Simulation summary

## Mn2Fe3NiGe2 (P-4m2, no. 115)
r²SCAN results
largest site-resolved magnetic moment: 3.51 Bohr magnetons
magnetic polarization J: 0.24 T
magnitude of the spin polarisation of the Fermi-level density of states: 12 %
energy by which FM order is favored over the best competing order: -10.8 meV per magnetic atom

## Zr2Ta2Mn3 (P3m1, no. 156)
r²SCAN results
largest site-resolved magnetic moment: 3.20 Bohr magnetons
magnetic polarization J: 0.23 T
magnitude of the spin polarisation of the Fermi-level density of states: 10 %
energy by which FM order is favored over the best competing order: -173 meV per magnetic atom

## Li10Fe6V(PO4)8 (P1, no. 1)
r2SCAN+U results
remark: the magnetic order is undecided
largest site-resolved magnetic moment: 3.47 Bohr magnetons
magnetic polarization J: 0.10 T
energy by which FM order is favored over the best competing order: -12 meV per magnetic atom

## CuTaTe3 (P2/m, no. 10)
r²SCAN results
largest site-resolved magnetic moment: 0.45 Bohr magnetons
magnetic polarization J: 0.00 T
magnitude of the spin polarisation of the Fermi-level density of states: 0.00 %
energy by which FM order is favored over the best competing order: -28.9 meV per magnetic atom

## VPd5 (I41/amd, no. 141)
r²SCAN results
largest site-resolved magnetic moment: 1.56 Bohr magnetons
magnetic polarization J: 0.00 T
magnitude of the spin polarisation of the Fermi-level density of states: 0.00 %
energy by which FM order is favored over the best competing order: -19 meV per magnetic atom

## Ti2MoFe6 (P-3m1)
r²SCAN results
largest site-resolved magnetic moment: 2.76 Bohr magnetons
magnetic polarization J: 1.04 T
magnitude of the spin polarisation of the Fermi-level density of states: 6 %
energy by which FM order is favored over the best competing order: 12 meV per magnetic atom

## Nb2MoO6 (P42nm, no. 102)
r²SCAN results
largest site-resolved magnetic moment: 1.09 Bohr magnetons
magnetic polarization J: 0.00 T
energy by which FM order is favored over the best competing order: -53 meV per magnetic atom

## Sr2SnC3 (P-1, no. 2)
r2SCAN+rVV10 results
largest site-resolved magnetic moment: 0.27 Bohr magnetons
magnetic polarization J: 0.00 T
magnitude of the spin polarisation of the Fermi-level density of states: 0.00 %
energy by which FM order is favored over the best competing order: -7 meV per magnetic atom

## Li2Zn6FeAlO8(CO3)2 (Pc, no. 7)
r2SCAN+U results
largest site-resolved magnetic moment: 3.77 Bohr magnetons
magnetic polarization J: 0.00 T
energy by which FM order is favored over the best competing order: -229 meV per magnetic atom

## MnAl3N4 (Cm, no. 8)
r²SCAN results
remark: the magnetic order is undecided
largest site-resolved magnetic moment: 3.06 Bohr magnetons
magnetic polarization J: 0.00 T

## AgCo2InTe6 (P1, no. 1)
r2SCAN+rVV10 results
remark: the magnetic order is undecided
largest site-resolved magnetic moment: 1.27 Bohr magnetons
magnetic polarization J: 0.07 T
magnitude of the spin polarisation of the Fermi-level density of states: 100 %
energy by which FM order is favored over the best competing order: 0.0 meV per magnetic atom

## NbWMn4 (P63mc, no. 186)
r²SCAN results
largest site-resolved magnetic moment: 2.87 Bohr magnetons
magnetic polarization J: 0.00 T
magnitude of the spin polarisation of the Fermi-level density of states: 0.00 %